Computed values

ordered Ta$_{0.5}$Nb$_{0.5}$SSe, two-dimensional crystal, +1% uniaxial strain along a shortest lattice vector by DFT (PBEsol) => work function 5.02 eV
Cd$_{6}$SeTe$_{5}$ (No. 8) by r2SCAN meta-GGA (remark: doubtful: it includes the strain energy of another functional's geometry) => formation energy -0.59 eV/atom